[PBEsol] MgCd2Zn2O5 (P1), -2% biaxial strain in the (001) plane (remark: doubtful: it relaxed to a cell whose proportions differ from the given one's by over 8%): cell volume per atom = 13.3 Å^3/atom
[PBEsol] AgCuHgGeSe₄ (Ama2, orthorhombic), -2.4% uniaxial strain parallel to [100]: cell volume per atom = 24.5 Å^3/atom